Computed values

compound  case  method  remark  bond dissociation energy at 0 K [eV]
gas-phase dissociation GaMe2(CF3) → GaMe(CF3) + CH3  -  PBE0-D3(BJ)//ωB97X-D3(BJ)  not checked against measurements  3.17
gas-phase dissociation Hf(NH2)3(NMe2) → Hf(NH2)3 + NMe2  -  PBE0-D3(BJ)//ωB97X-D3(BJ)  not checked against measurements  3.87
unimolecular gas-phase decomposition of SiH₃(OAc) to SiH₃ + OAc  -  r2SCAN-D4//ωB97X-D3(BJ)  not checked against measurements  4.36
gas-phase dissociation SiMe2(NH2) → SiMe2 + NH2  -  PBE0-D3(BJ)//ωB97X-D3(BJ)  not checked against measurements  3.54
the gas-phase dissociation Sb(OH)2 → Sb(OH) + OH  -  CCSD(T)//ωB97X-D3(BJ)  not checked against measurements  3.40
the gas-phase dissociation SiH2(vinyl) → SiH2 + C2H3  -  PBE0-D3(BJ)//ωB97X-D3(BJ)  not checked against measurements  3.35
bond breaking in a free PtI molecule to give neutral Pt and I atoms  -  r2SCAN-D4//ωB97X-D3(BJ)  not checked against measurements; includes a large, rough spin-orbit shift; a ground state's spin is unsure  2.60
gas-phase dissociation Si(OH)(OEt)3 → Si(OEt)3 + OH  -  r2SCAN-D4//ωB97X-D3(BJ)  not checked against measurements  5.62
gas-phase dissociation AlCl2(OEt) → AlCl(OEt) + Cl  -  B2GP-PLYP-D3(BJ)//ωB97X-D3(BJ)  not checked against measurements  4.97
gas-phase dissociation SiH2(SMe2) → SiH2 + Me2S  -  CCSD(T)//ωB97X-D3(BJ)  not checked against measurements  1.08
Ge(NH₂)₂ + F channel of gas-phase GeF(NH₂)₂ dissociation  -  ωB97M-V//ωB97X-D3(BJ)  not checked against measurements  3.22
gas-phase dissociation BCl2(NEtMe) → BCl2 + NEtMe  -  ωB97M-V//ωB97X-D3(BJ)  not checked against measurements  5.40
gas-phase dissociation TiCl3(OSiMe3) → TiCl3 + OSiMe3  -  B2GP-PLYP-D3(BJ)//ωB97X-D3(BJ)  not checked against measurements  5.12
the gas-phase dissociation Ta(O)Me2 → TaMe2 + O  -  B2GP-PLYP-D3(BJ)//ωB97X-D3(BJ)  not checked against measurements; spin-contaminated  8.46
gas-phase dissociation TaCl2(OMe) → TaCl(OMe) + Cl  -  PBE0-D3(BJ)//ωB97X-D3(BJ)  not checked against measurements; a ground state's spin is unsure  4.75
gas-phase dissociation SiH3(dmae) → SiH3 + dmae  dmae: 2-dimethylaminoethoxo  CCSD(T)//ωB97X-D3(BJ)  not checked against measurements  4.79
gas-phase dissociation SiH3(SMe) → SiH2(SMe) + H  -  ωB97M-V//ωB97X-D3(BJ)  not checked against measurements  3.82
gas-phase dissociation Si(iBu)Cl2 → SiCl2 + iBu  -  ωB97M-V//ωB97X-D3(BJ)  not checked against measurements  1.82
Si(GeH₃)Cl₂ + Cl channel of gas-phase Si(GeH₃)Cl₃ dissociation  -  B2GP-PLYP-D3(BJ)//ωB97X-D3(BJ)  not checked against measurements  4.53
Ru(PF₃)₂ + H channel of gas-phase RuH(PF₃)₂ dissociation  -  ωB97M-V//ωB97X-D3(BJ)  not checked against measurements; a ground state's spin is unsure  2.79
gas-phase dissociation GeMe2Br → GeMe2 + Br  -  PBE0-D3(BJ)//ωB97X-D3(BJ)  not checked against measurements; a structure keeps a stray imaginary mode  2.71
Mo(CO)₃ + Br channel of gas-phase MoBr(CO)₃ dissociation  -  CCSD(T)//ωB97X-D3(BJ)  not checked against measurements  3.02
gas-phase dissociation FeCpMe(CO) → FeCp(CO) + CH3  -  ωB97M-V//ωB97X-D3(BJ)  not checked against measurements  1.88
gas-phase dissociation HfF4(OMe2) → HfF4 + Me2O  -  PBE0-D3(BJ)//ωB97X-D3(BJ)  not checked against measurements  0.82
SnCl₂ + I channel of gas-phase SnCl₂I dissociation  -  ωB97M-V//ωB97X-D3(BJ)  not checked against measurements  0.69
gas-phase dissociation Hf(EtCp)(NMe2) → Hf(EtCp) + NMe2  -  B2GP-PLYP-D3(BJ)//ωB97X-D3(BJ)  not checked against measurements; spin-contaminated  3.98
HfFCl + F channel of gas-phase HfF₂Cl dissociation  -  ωB97M-V//ωB97X-D3(BJ)  not checked against measurements  6.68
AlCl(OSiH₃) + Cl channel of gas-phase AlCl₂(OSiH₃) dissociation  -  r2SCAN-D4//ωB97X-D3(BJ)  not checked against measurements  4.92
SnCl₂ + H channel of gas-phase SnHCl₂ dissociation  -  B2GP-PLYP-D3(BJ)//ωB97X-D3(BJ)  not checked against measurements  0.89
gas-phase dissociation SnMeF3 → SnF3 + CH3  -  B2GP-PLYP-D3(BJ)//ωB97X-D3(BJ)  not checked against measurements  3.02
gas-phase dissociation Mo(NtBu)2Cl → Mo(NtBu)Cl + NtBu  -  PBE0-D3(BJ)//ωB97X-D3(BJ)  not checked against measurements  4.28
gas-phase dissociation AlH2(SMe) → AlH(SMe) + H  -  ωB97M-V//ωB97X-D3(BJ)  not checked against measurements  3.63